Computed values

We ran DFT-LDA on TaAlW6 (P4/mmm, #123) (remark: doubtful) and found that its density of states within about 0.2 eV of the Fermi level is 0.752 states/eV per atom.
We ran rev-vdW-DF2 on CdSn2As2 (R-3m) and found that its density of states within about 0.2 eV of the Fermi level is 0.293 states/eV per atom.